First-principles data

| Crystal | Symmetry | System | Functional | Remark | Result |
|---|---|---|---|---|---|
| cubic LiIrZn2 | Fm-3m, No. 225 | neutral lithium vacancy | r2SCAN meta-GGA | - | ΔM_tot per vacancy 0.00 Bohr magnetons |
| tetragonal Zr3P | P4_2/n, No. 86 | (101) surface | DFT (PBEsol) | - | workfunction 3.57 eV |
| Ga4SnSb2Te | I-42m | - | r²SCAN+rVV10 | - | mean atomic volume 28.9 Å³/atom |
| orthorhombic EuBr3 | Cmcm, No. 63 | (021) surface | r²SCAN+rVV10 | - | workfunction 7.10 eV |
| rhombohedral HgGa4P4Se | R3m, No. 160 | germanium on the phosphorus site | the study of a defect (r²SCAN, against HSE06's band edges) | - | defect formation energy (DFE) with EF at the center of the band gap, under defect-favoring growth conditions 0.98 eV |
| tetragonal Ag2CuSbS4 | I-4, No. 82 | - | r²SCAN+rVV10 | - | calculated density 4.98 g cm⁻³; energy above the convex hull of competing phases 29 meV/atom; cohesive energy (E_coh) 3.39 eV atom⁻¹ |
| Ba2Pd5Ge4 | Cmce | - | r2SCAN meta-GGA | - | K0 84 GPa |
| Zr63Ru | Im-3m | - | r2SCAN meta-GGA | the magnetic order is undecided | maximum magnetic moment on an individual atom 0.36 Bohr magnetons; magnetization 0.01 T; abs(P(EF)) 4 % |
| Bi2MnScO6 | C2/c | - | r²SCAN+U | the magnetic order is undecided | net spin moment 0.00 μ_B/atom |
| Co2N | Pnnm | dilute Zn solute | r2SCAN meta-GGA | - | ΔH_sol(Zn on Co site) 0.49 eV; heat of solution of zinc on the cobalt sublattice at the solubility limit 0.73 eV; volume change per Zn atom substituting for Co 3.6 Å3 |
| Fe3O2(O2)3 | R-3m | (01-15) surface | r2SCAN meta-GGA | - | H adsorption energy (r2SCAN) -1.62 eV |
| orthorhombic Mg2Pd10H | Cmm2, No. 35 | - | r2SCAN meta-GGA | - | net spin moment 0.00 μ_B/atom |
| monoclinic Mn2V3O8 | C2/m, No. 12 | - | HSE06 hybrid DFT | - | net spin moment 0.00 μ_B/atom |
| stibioclaudetite (SbAsO3) | P21/c | - | HSE06 hybrid DFT | - | theoretical smallest direct gap 4.59 eV |
| Sc2Pt9Sb | P4/mmm | (001) surface | r²SCAN+rVV10 | - | surface energy γ 1.70 J m-2 |
| orthorhombic SrNd2O4 | Pnma, No. 62 | - | r2SCAN meta-GGA | 4f moments left out | net spin moment 0.00 μ_B/atom |
| tetragonal NdMnO4 | I4_1/amd, No. 141 | - | r²SCAN+U | - | K0 125 GPa |
| α-LiAlO2 | - | - | r2SCAN meta-GGA | - | K0 156 GPa |
| delafossite LuAgO2 | R-3m, No. 166 | - | r2SCAN meta-GGA | - | formation enthalpy -2.46 eV atom⁻¹ |
| orthorhombic Ba3Sr4O7 | Immm, No. 71 | - | r2SCAN meta-GGA | - | depth of the in-gap state of the self-trapped hole 1.01 eV; energy gain upon hole self-trapping 0.36 eV; energy level above the VBM of a hole self-trapped on O 1.01 eV |
| monoclinic Na2SnSe3 | Cc, No. 9 | - | HSE06 hybrid DFT | - | theoretical band gap 2.10 eV |
| KSr4(BO3)3 | Ama2 | (110) surface | r2SCAN meta-GGA | - | surface energy γ 0.79 J m-2 |
| trigonal Li3GdP2 | P-3m1, No. 164 | (0001) surface | r2SCAN meta-GGA | - | IP 3.00 eV |
| KPd2Hg3 | P6/mmm | - | r2SCAN meta-GGA | - | K0 54 GPa |